{"formula": "H-covered 4H-SiC(11-20)", "case": "neutral N atom on C's site, 1.07 nm² slab cell", "xc": "r2SCAN+rVV10", "remark": "this method missed its lab check; includes a rearrangement of the surface; may include the trapping of the dopant's carrier", "segregation energy from the fifth atomic layer to the second atomic layer (negative if favourable) [eV]": 0.02}